{"compound": "HgGeS", "space_group": "P3m1", "method": "DFT-PBEsol", "theoretical density [g cm⁻³]": 7.674, "average nearest-neighbor distance [Å]": 2.658, "average distance from the Ge site to its 6 nearest neighbors [Å]": 2.739}
{"compound": "HfMoSe2Te2", "space_group": "P-6m2", "system": "on the lattice of TiMoSe2Te2", "method": "DFT-HSE06", "computed VBM–CBM gap [eV]": 0.00}
{"compound": "Cu2Ga2MgY", "space_group": "P-3m1", "system": "on the lattice of MgYIr2Ga2", "method": "vdW-DF3-opt2", "DOS near E_F (about ±0.2 eV) [states/eV per atom]": 0.482}
{"compound": "Ga2InSe2Te", "space_group": "P3m1", "system": "+3.6% biaxial strain in the (0001) plane", "method": "r²SCAN+D3(BJ)", "remark": "doubtful: the gap is so narrow that the bands may be crossed or inverted", "computed E_g^dir [eV]": 0.080}
{"compound": "AgAuInZn", "space_group": "F-43m", "method": "DFT-HSE06", "computed VBM–CBM gap [eV]": 0.00}
{"compound": "BaSr3Zn2", "space_group": "P4mm", "system": "+2% uniaxial strain along [001]", "method": "DFT-PBEsol", "computed VBM–CBM gap [eV]": 0.00}
{"compound": "CuGeSr2", "space_group": "Amm2", "method": "PET-OMAD-S (machine-learned potential)", "formation energy [eV atom⁻¹]": -0.35}
{"compound": "K2Li2Se4Zr", "space_group": "C222", "method": "DFT-r2SCAN", "average electron effective mass [m_e]": 1.17}
{"compound": "La2FeAlO6", "space_group": "I4/m", "system": "+3% biaxial strain in the (001) plane", "method": "optB86b-vdW+SOC", "remark": "not the ground state", "net spin moment [Bohr magnetons per atom]": 0.50}
{"compound": "AsAuCa", "space_group": "Amm2", "method": "HISS", "computed VBM–CBM gap [eV]": 0.00}
{"compound": "NaHfS2", "space_group": "R-3m", "method": "DFT-PBEsol", "DOS near E_F (about ±0.2 eV) [states/eV per atom]": 0.331, "⟨v_F⟩ [10⁵ m/s]": 6.099, "G_Hill [GPa]": 41.15, "Young's modulus (Voigt–Reuss–Hill average) [GPa]": 102.3, "C11 [GPa]": 141.6, "C12 [GPa]": 37.18}
{"compound": "disodium hexafluorotitanate", "space_group": "P-31m", "method": "DFT-PBEsol", "formation energy [eV atom⁻¹]": -3.20}